crystal; space group; case; method; result
tetragonal Zn3CoN; P4/mmm; ε_[001] = -2%, uniaxial; DFT (LDA); "near-Fermi-level density of states (DOS, window half-width ≈ 0.2 eV) 0.496 states/eV per atom; spin polarization near EF 0.35 %; maximum local spin moment 0.199 μB"
hexagonal NbV2B6; P6/mmm; -; WC; near-Fermi-level density of states (DOS, window half-width ≈ 0.2 eV) 0.422 states/eV per atom
CdSnZn2Te4; C2/m; +3% biaxial strain in the (010) plane, other dimensions held; DFT-r2SCAN; "near-Fermi-level density of states (DOS, window half-width ≈ 0.2 eV) 0.148 states/eV per atom; mean in-plane stress (negative in compression) 3.168 GPa"
tetragonal PbMgBiH; P4/nmm; in the unit cell of BaMgBiH; rSCAN; near-Fermi-level density of states (DOS, window half-width ≈ 0.2 eV) 0.109 states/eV per atom
hexagonal Pt5Al; P-62m; -; DFT-HSE06; "near-Fermi-level density of states (DOS, window half-width ≈ 0.2 eV) 0.685 states/eV per atom; G_VRH 44.20 GPa; Young's modulus E in the Hill approximation 125.2 GPa; C11 305.8 GPa; C12 222.3 GPa; C13 222.2 GPa"
tetragonal IrCuZnAl; I-4m2; in the unit cell of IrCuZnGa; DFT-PBEsol; "near-Fermi-level density of states (DOS, window half-width ≈ 0.2 eV) 0.304 states/eV per atom; Fermi velocity averaged over the Fermi surface 7.199 10⁵ m/s"
tetragonal Sc2NbZn; P4/mmm; -; TASK; "near-Fermi-level density of states (DOS, window half-width ≈ 0.2 eV) 0.677 states/eV per atom; Fermi velocity averaged over the Fermi surface 3.765 10⁵ m/s"
CaCu2Sn; R-3m; -; DFT-PBEsol; "near-Fermi-level density of states (DOS, window half-width ≈ 0.2 eV) 0.261 states/eV per atom; G_VRH 29.02 GPa; Young's modulus E in the Hill approximation 74.01 GPa; C11 148.8 GPa; C12 68.72 GPa; C13 23.07 GPa"
orthorhombic V3In; Cmmm; -; DFT-HSE06; "near-Fermi-level density of states (DOS, window half-width ≈ 0.2 eV) 0.812 states/eV per atom; Fermi velocity averaged over the Fermi surface 3.394 10⁵ m/s"
orthorhombic ScPt; Cmcm; -; rev-vdW-DF2; "near-Fermi-level density of states (DOS, window half-width ≈ 0.2 eV) 0.757 states/eV per atom; Fermi velocity averaged over the Fermi surface 3.892 10⁵ m/s"
tetragonal HfScCu; P4/nmm; -; DFT (LDA); near-Fermi-level density of states (DOS, window half-width ≈ 0.2 eV) 1.274 states/eV per atom
tetragonal ZrIrNiSi2; I-4m2; in the unit cell of ZrCoNiSi2; DFT-PBEsol; near-Fermi-level density of states (DOS, window half-width ≈ 0.2 eV) 0.473 states/eV per atom